Simulation summary

Within HSE06, CuCo4Y5 (space group P4/mmm) is found to have a density of states within about 0.2 eV of the Fermi level of 0.554 states/eV per atom, a spin polarisation near the Fermi level of -5.44 % and a largest spin moment on one atom of 1.663 μB.
HfTi5Sb2 (space group P-4m2) was studied in PBEsol, where its volume equals 17.7 Å³ per atom.